Calculated properties

| Formula | Symmetry | Case | Method | Remark | Result |
|---|---|---|---|---|---|
| SiH4 adsorbed on bare Si(111), with adatoms and rest atoms (2×2) | - | coverage 0.65 per nm², intact | HSE06-D3//r2SCAN+rVV10 | the same calculation in r2SCAN+rVV10 missed its lab check | binding energy to the surface (negative if bound) -0.37 eV |
| non-crystalline InGaZnO₄ formed by cooling at 270 kelvin per picosecond | - | O atom (bonded to 2 Ga and 1 Zn; to 2 Ga and 2 Zn without the defect; 3.55 Å from the defect) at an O vacancy (charge 0; the missing O was bonded to 1 In, 1 Ga and 1 Zn; nearest metals Zn at 1.3 Å, Ga at 2.0 Å, In at 2.4 Å, Ga at 3.2 Å and Ga at 3.5 Å) | HSE06 on r2SCAN geometries | such values missed their lab check; a learned potential made the glass; the sign means little, as η is near 1 | ¹⁷O quadrupolar coupling constant C_Q -3.30 MHz |
| gas-phase reaction Ag(nacnac) → Ag + nacnac | - | nacnac: N,N'-dimethyl-2,4-pentanediiminato | ωB97M(2)//PBE0-D3(BJ) | not checked against measurements | BDE at 298 K 227.2 kJ/mol |
| amorphous phase of In-Ga-Zn-O with 1:1:4 cation stoichiometry | - | O atom (bonded to 2 In and 2 Zn; 3.26 Å from the defect) at an O vacancy holding one H (charge +1; as H on metal; the missing O was bonded to 1 In and 3 Zn; nearest metals Zn at 1.7 Å, Zn at 1.9 Å, In at 2.2 Å, Zn at 2.5 Å and Ga at 3.6 Å) | HSE06 on r2SCAN geometries | such values missed their lab check; a learned potential made the glass; the sign means little, as η is near 1 | ¹⁷O quadrupolar coupling constant C_Q -1.92 MHz |
| a-Al₂O₃ (7.2 OH/nm²) | - | inhibitor layer of tris(dimethylamino)(methyl)silane (bound by SiMe(NMe2)3 + H* → SiC5H15N2* + C2H7N), 1.11 nm² supercell | rev-vdW-DF2//r2SCAN+rVV10 | r2SCAN+rVV10 missed its lab check on layers' densities and losses; one patch of a glass that a learned potential made; the full layer is bonded otherwise than a lone molecule; the slab has a lower form | saturation density of molecules, until sites are exhausted or further molecules bind over 0.7 eV more weakly than the first 1.8 molecules per nm² |
| an isolated pair of neutral F and Na atoms | - | lowest electronic state found, head-on collision, by centre-of-mass energy | scalar-relativistic ωB97M-V | not checked against measurements | distance of closest approach at 1000 eV 0.3061 angstrom; distance of closest approach at 3000 eV 0.1751 angstrom |
| amorphous In-Ga-Zn oxide (In:Ga:Zn = 5:1:3) | - | O atom (neighbours Zn at 1.97 Å (which has 4 O), In at 2.13 Å (5 O), In at 2.22 Å (4 O), In at 2.35 Å (6 O); 2.66 Å from the defect) at an O vacancy (charge 0; the missing O was bonded to 3 In and 1 Ga; nearest metals In at 2.0 Å, In at 2.1 Å, In at 2.3 Å, Ga at 2.6 Å and In at 3.5 Å) | HSE06 on r2SCAN geometries | such values missed their lab check; a learned potential made the glass; it may ionize in a larger cell | ¹⁷O quadrupolar coupling constant C_Q 3.54 MHz; electric field gradient asymmetry parameter 0.53 |
| pristine Mo(110) | - | C atom (in C4H9S; bonded to 2 H, C and S) of reacted BuSH (split into C4H9S (on Mo) and H (on Mo)), coverage = 0.89/nm2 | r2SCAN ΔSCF on r2SCAN+rVV10 geometries | not checked against measurements; other products may be lower | core-level C 1s binding-energy shift (relative to C bonded to 2 H, C and S in gaseous BuSH, after adding the adsorbate-free surface's work function) -1.83 eV; initial-state part of the C 1s shift (relative to C bonded to 2 H, C and S in gaseous BuSH, after adding the adsorbate-free surface's work function) 1.05 eV; final-state (screening) part of the C 1s shift (relative to C bonded to 2 H, C and S in gaseous BuSH, after adding the adsorbate-free surface's work function) -2.88 eV |
| polar orthorhombic (Pca21) Hf0.5Zr0.5O2 with Zn on 3.12% of the cation sites and compensating vacancies on 1.56% of the O sites | - | stress-free, one quasi-random Zr16Hf15ZnO63 cell | r2SCAN+rVV10 | - | mean static dielectric constant at fixed strain 23.0; εa at fixed strain (static, long axis) 19.9; static relative permittivity εr along the b axis at constant strain 24.4; static relative permittivity εr along the polar c-axis at constant strain 24.9 |
| decomposition of adsorbed Ru(acac)3 to adsorbed Ru(acac)2 and adsorbed acetylacetonate on the ruthenium (0001) surface precovered with 7.5 hydrogen atoms per square nanometer | - | 1.59 nm² cell, acac: acetylacetonate | RPBE//rev-vdW-DF2 | DFT didn't follow the whole path; the reactant is unbound in this method, so this means little | activation barrier relative to the adsorbed reactant 0.22 eV |
| Al | Fm3̄m | (111) cleavage through a layer of substitutional Ag on Al sites, Γ_Ag = 3.63 nm⁻² (1 per 4 primitive 2D cells), cell charge q = 0, cleaved between atomic planes spaced by 2.30 Å | r2SCAN | this method missed its lab check | change in relaxed work of separation per Ag atom (bulk-to-surface segregation energy, negative if embrittling) -0.32 eV; relative change in relaxed work of separation with respect to the pure crystal -9.7 % |
| tetragonal rutile O₂Sn | - | Ag-for-Sn substitution (Ag_Sn) | DD-RSH-CAM | - | nearest-neighbour Ag–O distance, charge state -2 2.13 angstrom; distance of the Ag atom from the lattice site, charge -2 0.00 angstrom |
| short-circuited Ti(0001)/wurtzite AlN(0001)/Ti(0001) capacitor | - | 8 cation planes thick, hcp Ti strained to fit the film, single domain, planes counted from the interface that the polarization points away from | r2SCAN+rVV10 | not checked against measurements; the electrode is strained by up to 5.9%; an interface reacted | mean Bader charge per cation in cation plane 1 0.26 e; mean Bader charge per cation in cation plane 2 2.40 e; mean Bader charge per cation in cation plane 3 2.40 e; mean Bader charge per cation in cation plane 4 2.40 e; mean Bader charge per cation in cation plane 5 2.40 e; mean Bader charge per cation in cation plane 6 2.40 e |
| model SiOCH: methylated a-SiO₂, 2.8 Si-CH₃ nm⁻², 1.4 OH nm⁻² | - | reaction O-H* + RuCpEt(CO)2 → O-Ru(C5H5)(CO)2* + C2H6 (RuCpEt(CO)2 = dicarbonyl(cyclopentadienyl)(ethyl)ruthenium) at a full inhibitor layer of bis(dimethylamino)dimethylsilane (bound by SiMe2(NMe2)2 + H* → SiC4H12N* + C2H7N; 0.7 per nm²), 1.45 nm² supercell | HSE06-D3(BJ)//r2SCAN+rVV10 | not checked against measurements; one patch of a glass that a learned potential made; the slab may have a lower form | energy change of reaction from isolated reactants to adsorbed products -0.24 eV |
| isolated system of one neutral nitrogen atom and one neutral thallium atom | - | state: lowest found, energy reference: free atoms | scalar-relativistic PBE0 | not checked against measurements; lacks spin-orbit coupling, which matters here | E_int at R = 1.4 Å 7.966 eV; E_int at R = 1.5 Å 4.282 eV; E_int at R = 1.6 Å 2.130 eV; E_int at R = 1.8 Å -0.418 eV; E_int at R = 2 Å -1.312 eV |
| Ti(CH3CH(CH3)O)4 adsorbed on Al-terminated Al3Ti(110) precovered with 5.9 CH3 per nm² | - | 1.87 nm² cell | r2SCAN+rVV10//rev-vdW-DF2 | the same calculation in rev-vdW-DF2 missed its lab check on clean surfaces; an adsorbed state may be short-lived; it binds differently on the clean surface | change in adsorbate binding energy from the clean surface (positive = weakened, negative = strengthened) 2.69 eV |